Relaxed structures from a DFT study of Be on Ga's site at the Sb core of the 30° Shockley partial in GaSb (F-43m)

They can include metastable forms and reference structures, such as a clean host or a free molecule. Learned potentials proposed many of the starting structures, and made any amorphous part.

The defect in the dipole's cell (BeGa287Sb288), relaxed in r2SCAN:
576
Lattice="23.1983 -21.2788 1.0439 21.9976 21.2788 -0.9209 0 0 17.3492" pbc="T T T"
Sb 13.517 10.18 -0.389
Ga 16.042 11.053 -0.251
Ga 31.076 11.08 -0.314
Sb 18.602 6.635 -0.2
Sb 26.129 6.626 -0.166
Ga 21.112 7.511 -0.165
Ga 28.624 7.51 -0.223
Sb 21.087 10.168 -0.179
Sb 28.595 10.161 -0.229
Ga 23.594 11.049 -0.175
Sb 16.071 13.718 -0.221
Ga 26.1 14.593 -0.173
Sb 23.706 3.085 -0.079
Ga 18.663 3.98 -0.128
Ga 26.199 3.972 -0.106
Sb 23.599 13.706 -0.137
Ga 18.595 14.595 -0.148
Sb 26.151 17.248 -0.097
Sb 18.664 17.255 -0.057
Ga 21.187 18.152 -0.032
Sb 14.003 -0.498 0.133
Ga 16.44 0.441 0.054
Ga 23.824 0.43 0.052
Ga 13.972 -3.168 0.297
Ga 29.065 -3.096 0.265
Sb 31.693 -7.503 0.434
Sb 11.53 -4.163 0.365
Sb 34.228 -3.877 0.434
Ga 11.607 -6.763 0.496
Ga 34.211 -6.564 0.535
Sb 9.085 -7.572 0.629
Ga 6.655 -3.151 0.713
Ga 36.775 -3.037 0.929
Sb 6.661 -0.466 0.914
Ga 4.231 0.474 1.038
Sb 44.601 -0.458 1.18
Ga 42.125 0.446 1.248
Sb 4.575 3.116 1.302
Sb 36.937 -0.391 1.41
Ga 7.134 3.978 1.368
Sb 7.185 6.643 1.477
Ga 37.318 4.059 1.623
Sb 37.355 6.697 1.66
Ga 9.72 7.498 1.69
Sb 12.357 3.036 1.827
Sb 34.833 3.22 1.827
Ga 32.362 7.571 1.799
Sb 32.341 10.208 1.824
Ga 12.257 11.096 1.752
Ga 14.86 3.971 1.946
Sb 14.81 6.633 1.861
Sb 29.887 6.638 1.936
Sb 17.311 10.176 1.932
Ga 27.342 11.042 1.947
Sb 10.363 -0.694 1.968
Ga 29.948 3.982 2.005
Sb 22.371 6.625 2.013
Ga 17.326 7.515 1.954
Ga 24.873 7.505 2.004
Sb 24.843 10.16 1.991
Ga 19.827 11.053 1.986
Sb 19.844 13.713 2.025
Sb 27.338 13.693 1.979
Ga 22.355 14.597 2.041
Sb 32.521 -0.436 2.132
Sb 19.936 3.09 2.065
Sb 27.462 3.089 2.066
Ga 22.438 3.97 2.077
Sb 22.416 17.255 2.129
Ga 24.929 18.149 2.097
Sb 25.128 -0.454 2.211
Ga 12.723 0.422 2.244
Ga 20.085 0.438 2.241
Ga 27.621 0.435 2.168
Ga 22.77 -17.267 2.347
Sb 17.598 -0.452 2.284
Sb 20.266 -18.166 2.383
Sb 22.837 -14.611 2.432
Ga 25.348 -13.726 2.441
Ga 22.829 -6.641 2.441
Sb 22.766 -3.986 2.37
Ga 17.73 -3.107 2.39
Ga 25.269 -3.107 2.375
Ga 17.85 -13.706 2.496
Sb 17.853 -11.056 2.522
Sb 25.371 -11.067 2.474
Ga 20.351 -10.175 2.475
Ga 27.887 -10.188 2.52
Sb 20.327 -7.522 2.457
Sb 27.878 -7.528 2.494
Ga 15.308 -6.658 2.537
Sb 15.247 -4.007 2.467
Sb 30.352 -3.979 2.478
Ga 32.863 -3.053 2.53
Ga 30.394 -6.639 2.576
Ga 10.357 -3.286 2.567
Sb 32.943 -11.099 2.685
Ga 12.846 -10.202 2.656
Sb 12.824 -7.561 2.68
Sb 35.478 -7.502 2.739
Ga 34.811 0.707 2.664
Ga 7.834 -6.705 2.814
Sb 7.849 -4.064 2.87
Ga 38.011 -6.655 2.981
Ga 8.122 0.437 2.971
Sb 38.068 -3.992 3.071
Ga 40.617 -3.127 3.164
Sb 3.06 -0.46 3.212
Ga 0.587 0.453 3.284
Sb 40.891 -0.471 3.402
Ga 38.423 0.396 3.509
Sb 8.436 3.056 3.526
Sb 38.54 3.088 3.736
Ga 36.111 7.568 3.847
Ga 11 3.878 3.919
Sb 10.996 6.571 3.892
Sb 13.517 10.179 3.949
Ga 33.628 4.174 3.987
Sb 33.59 6.78 3.981
Ga 13.514 7.499 4.003
Ga 31.095 11.061 4.02
Sb 18.596 6.629 4.14
Ga 28.634 7.52 4.11
Sb 28.599 10.171 4.106
Ga 16.039 11.06 4.088
Sb 16.061 13.728 4.122
Sb 16.146 3.087 4.159
Sb 31.209 3.093 4.158
Ga 18.659 3.971 4.214
Ga 26.202 3.97 4.229
Sb 26.14 6.626 4.169
Ga 21.107 7.508 4.174
Sb 21.087 10.166 4.157
Ga 23.594 11.05 4.163
Sb 23.607 13.709 4.198
Ga 18.586 14.597 4.197
Ga 26.114 14.595 4.165
Sb 26.166 17.255 4.243
Ga 31.277 0.411 4.311
Sb 23.71 3.087 4.255
Sb 18.647 17.256 4.294
Ga 21.169 18.151 4.311
Sb 21.387 -0.451 4.395
Sb 28.806 -0.454 4.392
Ga 16.28 0.439 4.425
Ga 23.874 0.434 4.372
Sb 24.005 -18.162 4.51
Ga 26.529 -17.264 4.522
Ga 21.499 -3.105 4.528
Sb 13.78 -0.482 4.534
Ga 19.023 -17.27 4.57
Sb 19.085 -14.613 4.647
Sb 26.6 -14.607 4.614
Ga 21.586 -13.724 4.609
Sb 21.6 -11.065 4.641
Ga 24.107 -10.183 4.639
Sb 24.088 -7.526 4.62
Ga 26.599 -6.651 4.647
Ga 19.072 -6.644 4.627
Sb 19.006 -3.991 4.557
Sb 26.541 -3.995 4.568
Ga 14.001 -3.133 4.641
Ga 29.049 -3.1 4.609
Ga 29.125 -13.729 4.678
Sb 29.159 -11.063 4.703
Ga 16.603 -10.179 4.702
Sb 16.579 -7.531 4.69
Sb 14.115 -11.077 4.792
Ga 31.685 -10.179 4.826
Sb 31.699 -7.501 4.77
Ga 11.55 -6.649 4.846
Sb 11.514 -3.983 4.844
Sb 34.248 -3.879 4.768
Ga 34.22 -6.566 4.869
Sb 9.072 -7.572 4.972
Ga 6.682 -3.148 5.089
Ga 36.819 -3.081 5.245
Sb 6.927 -0.48 5.2
Ga 34.899 0.702 5.178
Ga 4.428 0.448 5.331
Sb 44.516 -0.459 5.551
Ga 42.037 0.448 5.636
Sb 4.6 3.107 5.63
Sb 37.183 -0.462 5.694
Ga 7.144 3.975 5.689
Sb 7.195 6.642 5.803
Ga 37.344 4.066 5.919
Sb 37.363 6.704 5.995
Ga 9.726 7.497 6.021
Sb 34.875 3.2 6.077
Ga 12.257 11.098 6.09
Sb 12.319 3.021 6.187
Sb 14.797 6.617 6.204
Ga 32.354 7.579 6.184
Sb 32.339 10.214 6.186
Ga 14.843 3.948 6.293
Ga 29.938 3.986 6.305
Sb 22.375 6.625 6.348
Sb 29.88 6.641 6.276
Ga 17.317 7.505 6.292
Ga 24.876 7.504 6.336
Sb 17.308 10.168 6.266
Sb 24.842 10.158 6.327
Ga 19.825 11.046 6.322
Ga 27.341 11.035 6.288
Sb 27.329 13.685 6.326
Sb 32.746 -0.378 6.413
Sb 19.944 3.091 6.401
Sb 27.455 3.089 6.406
Ga 22.444 3.97 6.413
Sb 19.847 13.706 6.358
Ga 22.359 14.594 6.375
Ga 24.928 18.155 6.431
Ga 20.115 0.44 6.537
Sb 22.419 17.253 6.458
Sb 17.636 -0.456 6.558
Sb 25.092 -0.457 6.577
Ga 27.571 0.434 6.551
Sb 20.251 -18.165 6.726
Ga 22.76 -17.265 6.689
Sb 22.758 -3.988 6.714
Ga 17.748 -3.11 6.72
Ga 25.262 -3.11 6.716
Sb 22.831 -14.609 6.771
Ga 17.856 -13.702 6.829
Ga 25.343 -13.718 6.781
Sb 25.372 -11.06 6.811
Ga 20.352 -10.174 6.816
Sb 20.324 -7.521 6.802
Sb 27.888 -7.517 6.83
Ga 22.825 -6.643 6.783
Sb 15.268 -4.01 6.802
Sb 30.376 -3.957 6.808
Ga 12.566 0.413 6.761
Sb 17.854 -11.053 6.864
Ga 27.89 -10.18 6.86
Ga 15.318 -6.664 6.862
Ga 30.407 -6.623 6.909
Ga 32.892 -3.015 6.852
Sb 32.945 -11.1 7.021
Ga 12.85 -10.218 6.965
Sb 12.835 -7.58 6.961
Sb 35.473 -7.5 7.081
Ga 10.313 -3.266 7.138
Ga 7.825 -6.724 7.169
Ga 38.003 -6.65 7.332
Sb 7.82 -4.085 7.255
Sb 38.05 -3.985 7.439
Ga 40.595 -3.115 7.516
Sb 3.114 -0.453 7.476
Ga 7.942 0.473 7.494
Ga 0.638 0.455 7.562
Sb 10.292 -0.674 7.757
Sb 40.77 -0.451 7.798
Ga 38.282 0.485 7.946
Sb 8.396 3.086 7.885
Sb 38.512 3.144 8.086
Sb 10.985 6.579 8.234
Ga 36.109 7.574 8.186
Ga 10.979 3.891 8.274
Ga 33.643 4.012 8.299
Sb 33.626 6.669 8.307
Ga 13.508 7.5 8.342
Sb 13.517 10.18 8.286
Sb 28.593 10.159 8.447
Ga 16.042 11.053 8.424
Ga 31.077 11.072 8.363
Sb 16.165 3.085 8.496
Sb 31.176 3.122 8.485
Ga 18.667 3.981 8.548
Sb 18.603 6.637 8.476
Sb 26.129 6.625 8.509
Ga 21.113 7.511 8.51
Ga 28.624 7.507 8.453
Sb 21.086 10.168 8.496
Ga 23.594 11.048 8.501
Sb 16.072 13.718 8.454
Sb 23.597 13.705 8.539
Ga 18.595 14.595 8.528
Ga 26.099 14.589 8.509
Ga 31.404 0.478 8.555
Sb 23.705 3.084 8.596
Ga 26.199 3.972 8.569
Sb 26.13 17.245 8.589
Sb 18.666 17.255 8.619
Ga 21.191 18.152 8.646
Sb 21.333 -0.451 8.747
Sb 28.911 -0.445 8.689
Ga 16.454 0.445 8.734
Ga 23.823 0.43 8.727
Sb 24.015 -18.161 8.838
Ga 26.537 -17.266 8.848
Sb 14.012 -0.485 8.828
Ga 19.02 -17.267 8.915
Sb 26.605 -14.608 8.942
Ga 21.584 -13.723 8.949
Sb 18.991 -3.987 8.907
Sb 26.552 -3.986 8.902
Ga 21.487 -3.105 8.87
Ga 29.064 -3.096 8.939
Sb 19.081 -14.609 8.988
Ga 29.132 -13.738 9.01
Sb 21.604 -11.065 8.979
Sb 29.16 -11.069 9.038
Ga 16.591 -10.181 9.042
Ga 24.111 -10.181 8.978
Sb 16.562 -7.529 9.035
Sb 24.097 -7.523 8.956
Ga 19.057 -6.642 8.969
Ga 26.608 -6.644 8.982
Ga 14.031 -3.151 8.985
Sb 14.092 -11.056 9.14
Sb 31.693 -7.503 9.108
Sb 34.229 -3.877 9.108
Ga 31.684 -10.182 9.162
Ga 11.614 -6.821 9.182
Ga 34.211 -6.564 9.21
Sb 11.62 -4.209 9.201
Sb 9.08 -7.576 9.318
Ga 6.622 -3.135 9.45
Ga 36.776 -3.037 9.603
Sb 6.658 -0.455 9.607
Ga 4.222 0.476 9.72
Sb 44.602 -0.458 9.855
Ga 42.126 0.446 9.923
Sb 4.572 3.119 9.979
Ga 7.128 3.984 10.05
Sb 36.937 -0.392 10.084
Sb 7.183 6.647 10.154
Ga 37.319 4.058 10.297
Sb 37.355 6.697 10.336
Ga 9.719 7.498 10.367
Ga 12.256 11.096 10.427
Sb 12.357 3.039 10.508
Sb 34.833 3.22 10.502
Sb 14.809 6.633 10.536
Ga 32.362 7.572 10.475
Sb 32.341 10.21 10.504
Ga 14.861 3.971 10.624
Sb 29.888 6.639 10.612
Ga 17.326 7.515 10.629
Sb 17.311 10.176 10.607
Ga 27.343 11.043 10.625
Sb 10.367 -0.695 10.688
Sb 19.937 3.09 10.742
Sb 27.463 3.09 10.741
Ga 29.948 3.983 10.681
Sb 22.372 6.625 10.688
Ga 24.874 7.506 10.679
Sb 24.844 10.16 10.667
Ga 19.827 11.053 10.662
Sb 19.844 13.713 10.701
Sb 27.339 13.693 10.66
Ga 22.355 14.597 10.719
Sb 32.521 -0.436 10.806
Ga 27.621 0.435 10.843
Ga 22.439 3.97 10.752
Sb 22.417 17.255 10.811
Ga 24.93 18.148 10.794
Sb 25.129 -0.454 10.885
Ga 12.729 0.429 10.947
Ga 20.088 0.439 10.917
Ga 22.771 -17.267 11.022
Sb 22.766 -3.986 11.045
Ga 25.27 -3.107 11.049
Sb 17.601 -0.451 10.966
Sb 20.267 -18.167 11.058
Sb 22.837 -14.611 11.106
Ga 25.349 -13.726 11.117
Sb 25.371 -11.067 11.149
Ga 20.352 -10.176 11.149
Sb 20.327 -7.522 11.133
Ga 22.829 -6.642 11.116
Ga 17.733 -3.106 11.077
Ga 17.85 -13.706 11.171
Sb 17.853 -11.056 11.198
Ga 27.887 -10.189 11.195
Sb 27.878 -7.528 11.169
Ga 15.305 -6.656 11.214
Sb 15.249 -4.003 11.175
Sb 30.352 -3.979 11.152
Ga 32.863 -3.053 11.204
Ga 12.846 -10.2 11.344
Ga 30.394 -6.64 11.25
Ga 34.811 0.707 11.337
Sb 32.943 -11.099 11.36
Sb 12.822 -7.558 11.389
Sb 35.478 -7.502 11.414
Ga 10.369 -3.282 11.353
Ga 7.835 -6.705 11.51
Sb 7.853 -4.064 11.568
Ga 38.011 -6.655 11.655
Sb 38.068 -3.992 11.745
Ga 8.117 0.44 11.675
Ga 40.617 -3.127 11.839
Sb 3.058 -0.46 11.894
Ga 0.585 0.453 11.961
Sb 40.891 -0.472 12.076
Ga 38.423 0.395 12.183
Sb 8.435 3.061 12.204
Sb 38.541 3.087 12.41
Ga 36.112 7.566 12.523
Ga 11 3.877 12.604
Sb 10.995 6.57 12.568
Sb 13.517 10.178 12.625
Ga 33.628 4.174 12.662
Sb 33.59 6.781 12.656
Ga 13.513 7.498 12.679
Ga 31.096 11.073 12.698
Sb 16.144 3.085 12.836
Sb 31.209 3.093 12.833
Sb 18.596 6.629 12.815
Sb 26.141 6.628 12.844
Ga 21.107 7.509 12.849
Ga 28.635 7.525 12.786
Sb 21.088 10.167 12.832
Sb 28.602 10.176 12.783
Ga 16.038 11.06 12.764
Ga 23.595 11.051 12.839
Sb 16.061 13.727 12.797
Ga 26.115 14.599 12.848
Sb 23.711 3.088 12.931
Ga 18.657 3.971 12.89
Ga 26.203 3.972 12.904
Sb 23.61 13.71 12.874
Ga 18.585 14.596 12.872
Sb 26.189 17.256 12.929
Ga 23.875 0.435 13.047
Ga 31.277 0.411 12.985
Sb 18.644 17.256 12.97
Ga 21.165 18.15 12.989
Sb 21.389 -0.45 13.071
Sb 28.806 -0.454 13.066
Ga 16.274 0.436 13.104
Sb 24.004 -18.162 13.186
Ga 19.024 -17.271 13.244
Ga 26.528 -17.264 13.201
Sb 19.011 -3.991 13.238
Sb 26.542 -3.995 13.242
Ga 21.502 -3.104 13.204
Sb 13.779 -0.487 13.229
Sb 19.086 -14.613 13.321
Sb 26.6 -14.606 13.29
Ga 21.586 -13.724 13.283
Sb 21.601 -11.066 13.316
Ga 24.107 -10.184 13.314
Sb 24.089 -7.527 13.295
Ga 26.599 -6.651 13.322
Ga 19.07 -6.644 13.303
Ga 13.939 -3.148 13.332
Ga 29.049 -3.1 13.283
Ga 29.125 -13.729 13.358
Sb 29.159 -11.063 13.379
Ga 16.603 -10.176 13.377
Sb 16.577 -7.528 13.368
Sb 31.699 -7.502 13.444
Sb 34.248 -3.879 13.442
Sb 14.117 -11.08 13.473
Ga 31.684 -10.179 13.501
Ga 11.541 -6.58 13.537
Ga 34.22 -6.566 13.543
Sb 9.08 -7.56 13.664
Sb 11.444 -3.919 13.68
Ga 6.716 -3.164 13.82
Ga 36.818 -3.08 13.919
Sb 6.925 -0.486 13.892
Ga 34.899 0.701 13.852
Ga 4.432 0.448 14.011
Sb 44.514 -0.459 14.227
Ga 42.035 0.449 14.311
Sb 4.602 3.107 14.307
Sb 37.183 -0.462 14.368
Ga 7.149 3.969 14.374
Sb 7.196 6.638 14.48
Ga 37.345 4.064 14.593
Sb 37.365 6.701 14.669
Ga 9.726 7.498 14.697
Sb 34.875 3.199 14.752
Ga 12.256 11.098 14.764
Sb 12.311 2.999 14.864
Sb 14.793 6.61 14.878
Ga 32.355 7.582 14.858
Sb 17.306 10.166 14.941
Sb 32.34 10.217 14.86
Ga 14.831 3.939 14.967
Ga 29.939 3.988 14.98
Sb 22.377 6.628 15.022
Sb 29.881 6.643 14.95
Ga 17.314 7.502 14.966
Ga 24.879 7.51 15.011
Sb 24.849 10.165 15.002
Ga 19.824 11.045 14.997
Ga 27.348 11.052 14.963
Sb 19.846 13.705 15.033
Sb 27.348 13.703 15.002
Ga 22.358 14.594 15.049
Sb 32.746 -0.378 15.087
Sb 19.944 3.092 15.076
Sb 27.455 3.089 15.081
Ga 22.444 3.973 15.088
Sb 22.42 17.253 15.133
Ga 24.931 18.151 15.105
Sb 17.636 -0.457 15.233
Ga 20.115 0.44 15.212
Ga 27.572 0.435 15.225
Sb 25.093 -0.457 15.252
Sb 20.251 -18.165 15.401
Ga 22.76 -17.265 15.364
Sb 22.831 -14.608 15.446
Sb 22.762 -3.988 15.389
Ga 17.739 -3.112 15.394
Ga 25.264 -3.109 15.39
Ga 12.5 0.378 15.44
Ga 17.857 -13.702 15.503
Ga 25.342 -13.718 15.457
Sb 17.854 -11.053 15.538
Sb 25.372 -11.059 15.486
Ga 20.352 -10.174 15.49
Ga 27.89 -10.179 15.535
Sb 20.324 -7.521 15.476
Sb 27.888 -7.517 15.505
Ga 15.307 -6.656 15.537
Ga 22.825 -6.643 15.458
Sb 15.258 -4.005 15.477
Sb 30.376 -3.957 15.483
Ga 32.892 -3.015 15.526
Ga 12.848 -10.207 15.637
Sb 12.825 -7.571 15.634
Ga 30.407 -6.623 15.584
Sb 32.944 -11.1 15.695
Sb 35.473 -7.5 15.755
Ga 7.832 -6.657 15.847
Be 10.309 -3.249 15.828
Sb 7.995 -4.03 15.931
Ga 38.003 -6.65 16.007
Sb 38.048 -3.985 16.113
Ga 40.591 -3.115 16.19
Sb 3.111 -0.455 16.15
Ga 8.002 0.447 16.17
Ga 0.638 0.455 16.237
Sb 10.282 -0.835 16.383
Sb 40.769 -0.451 16.473
Ga 38.281 0.484 16.621
Sb 8.408 3.069 16.561
Sb 38.512 3.144 16.762
Ga 10.979 3.893 16.943
Sb 10.987 6.58 16.908
Ga 36.109 7.572 16.858
Ga 33.643 4.012 16.974
Sb 33.626 6.668 16.98
Ga 13.509 7.501 17.016
Ga 31.405 0.478 17.23
Sb 16.162 3.081 17.168
Sb 31.176 3.122 17.159
Sb 21.334 -0.451 17.421
Sb 28.911 -0.446 17.364
Sb 24.016 -18.161 17.513
Ga 26.538 -17.266 17.524
Ga 21.488 -3.104 17.543
Ga 19.02 -17.266 17.59
Sb 26.605 -14.608 17.618
Ga 21.583 -13.723 17.624
Sb 24.097 -7.523 17.631
Ga 19.055 -6.642 17.642
Sb 18.994 -3.987 17.575
Sb 26.553 -3.985 17.577
Sb 19.081 -14.609 17.662
Ga 29.132 -13.739 17.685
Sb 21.604 -11.065 17.654
Sb 29.16 -11.07 17.713
Ga 16.591 -10.18 17.715
Ga 24.111 -10.181 17.653
Sb 16.56 -7.529 17.704
Ga 26.608 -6.644 17.657
Sb 14.093 -11.058 17.807
Ga 31.683 -10.182 17.836
